Computed values

Task: estimate the PBEsol result for Li on the Cu site (5-fold site) in Sr$_2$Cu$_3$InSn$_4$ (P$\bar{4}$m2) (1 in 12).
Answer: energy of substitution -0.25 eV

Q: What does r2SCAN give for Mg$_5$Zn$_7$Ge$_6$O$_{24}$ (P1)?
A: The electron band mass is 0.35 m_e.

Q: What does r2SCAN give for Y$_5$PtZn$_4$(1 0 1) surface (P4/mmm) (13.8 Å film)?
A: The surface formation energy is 1.36 J m⁻².

Q: What does SevenNet-0 (machine-learned potential) give for Sr$_4$Li$_4$CuAg$_3$O$_8$ (Pm)?
A: The highest Gamma-point phonon wavenumber of the calculated cell is 692.3 cm-1.

Task: estimate the GAM result for TiAlCu3 (R3m).
Answer: net magnetic moment μ 0.03 Bohr magnetons per atom

Q: What does r2SCAN give for TaNbVC$_2$ (R3m)?
A: The a-axis length is 3.091 Å and the cell length c is 21.66 Å.

Q: What does PBEsol give for BaYb$_2$NiO$_5$ (Immm) (remark: 4f moments left out)?
A: The net magnetic moment μ is 0.12 Bohr magnetons per atom.

Q: What does PET-OMAD-S (machine-learned potential) give for Au2CuSn3 (C2/m)?
A: The atomic volume is 21.1 Å^3/atom.